Formula	Symmetry	System	Method	Result
LaPtIn₃	I4mm	Sn atom occupying an In lattice site (Sn(In)) (9-fold site), 1-in-15 replacement	r2SCAN meta-GGA	mean dopant–nearest-neighbour distance 2.573 Å; volume change per atom 0.429 %
HfZrTi₂N₄	P4/mmm	Ge atom occupying a Ti lattice site (Ge(Ti)), 1-in-8 replacement	HSE06 hybrid DFT	substitution energy 5.49 eV
Ca₂PtNi₃	R3̄m	-	MS2	electronic density of states near the Fermi level (within about 0.4 eV) 0.787 states/eV per atom
NaAuS2O8	P21/c	neutral Na vacancy, 48-atom cell, from the pure elements	r²SCAN+D3(BJ)-ATM	E_f 6.33 eV